{"compound": "Sn2GeSi", "space_group": "P3m1", "system": "neutral tin-site vacancy (next to 1 Ge and 3 Si), calculated in a cell of 32 atoms", "method": "PBEsol", "mean outward shift of the defect site's first shell of neighbours [Å]": -0.735, "largest shift of a host atom [Å]": 2.340}
{"compound": "BaAgAs", "space_group": "P63/mmc", "system": "(11-20) surface, 6.8 Å film", "method": "LDA", "work function [eV]": 3.9}
{"compound": "Sn2HgAu9", "space_group": "C2", "system": "(100)-oriented surface, thickness t = 4.4 Å", "method": "r2SCAN", "surface energy [J/m²]": 0.7}
{"compound": "AgIn", "space_group": "C2/m", "system": "(100) surface, 7.2 Å film", "method": "optB88-vdW", "remark": "doubtful: the k-mesh, or the interpolation on it, may be too coarse", "work function [eV]": 4.4}
{"compound": "Zn2Mg2S3Se", "space_group": "P3m1", "system": "(11-20)-oriented surface, thickness t = 3.9 Å", "method": "PBE0@PBE", "ionization energy [eV]": 7.4}
{"compound": "vacancy-ordered double perovskite cesium hexachlorotitanate", "system": "(111)-oriented surface, thickness t = 5.9 Å", "method": "PBE", "ionization energy [eV]": 6.6}
{"compound": "AlLu2Y3O9", "space_group": "P31m", "method": "PBEsol", "formation energy [eV per atom]": -3.5}
{"compound": "TiNbCo4", "space_group": "F-43m", "system": "neutral Nb vacancy, 24-atom cell, from the pure elements", "method": "SevenNet-l3i5 (machine-learned potential)", "formation energy [eV]": 2.2}
{"compound": "Nb2S5", "space_group": "C2", "system": "(100) surface, 15.6 Å film", "method": "r2SCAN", "surface energy [J/m²]": 0.2}
{"compound": "TiHf4C2N3", "space_group": "Cm", "system": "substitutional bismuth on the hafnium site (site 2 of 4), sublattice concentration 1/12", "method": "PBEsol", "density of states within about 0.4 eV of the Fermi level [states/eV per atom]": 0.281}
{"compound": "BiBr3 (bismuth bromide)", "system": "freestanding sheet", "method": "HSEsol", "electron affinity [eV]": 4.3}
{"compound": "MoSeTe", "space_group": "R3m", "system": "freestanding sheet, 3-layer slab", "method": "PET-OMAD-S+D3(BJ) (machine-learned potential)", "cleavage energy [J/m²]": 1.0}
{"compound": "Ga4ZnCdO8", "space_group": "F-43m", "method": "PBEsol", "formation energy [eV per atom]": -1.8}
{"compound": "CuNiCo", "space_group": "P3m1", "system": "(11-20)-oriented surface, thickness t = 3.7 Å", "method": "PBEsol", "work function [eV]": 4.5}
{"compound": "BiSb3", "space_group": "R3m", "system": "(11-20)-oriented surface, thickness t = 8.8 Å", "method": "PBE+D3", "ionization energy [eV]": 4.1}
{"compound": "Zn2Mg3O5", "space_group": "I4/mmm", "system": "(110)-oriented surface, thickness t = 4.2 Å", "method": "rigid-ion Morse (force field)", "surface energy [J/m²]": 1.1}
{"compound": "AgO4I", "space_group": "I-42m", "system": "(100)-oriented surface, thickness t = 13.0 Å", "method": "PBEsol", "surface energy [J/m²]": 0.1}
{"compound": "Sn4Ni3", "space_group": "C2/m", "system": "(001)-oriented surface, thickness t = 10.0 Å", "method": "PBEsol", "work function [eV]": 4.4}
{"compound": "ZnCo3Si5", "space_group": "P3m1", "method": "PBE", "formation energy [eV per atom]": -0.3}
{"compound": "alpha-manganese telluride", "system": "(10-10)-oriented surface, thickness t = 3.7 Å", "method": "LDA", "remark": "not the ground state", "work function [eV]": 4.7, "lab value": "MnTe (P63/mmc): work function 5.14 eV (film, UPS)"}
{"compound": "NiCoZrSi2", "space_group": "I-4m2", "system": "substitutional tantalum on the zirconium site, sublattice concentration 1/5", "method": "r2SCAN", "remark": "doubtful: it includes the strain energy of another functional's geometry", "substitution energy [eV]": 1.8}
{"compound": "CuAu-type GaInP2", "system": "neutral phosphorus-site vacancy, 32-atom supercell, referenced to the pure elements", "method": "MACE-MPA-0 (machine-learned potential)", "formation energy [eV]": 2.0}
{"compound": "PbTiO3 (PTO)", "space_group": "Cmm2", "system": "substitutional phosphorus on the oxygen site (2-fold site), -2.4% biaxial strain in the (110) plane, 1/24 doping", "method": "r2SCAN", "theoretical gap between filled and empty levels [eV]": 0.691}
{"compound": "AlGa3As4", "space_group": "R3m", "method": "PET-OMAD-S (machine-learned potential)", "volume [Å³ per atom]": 23}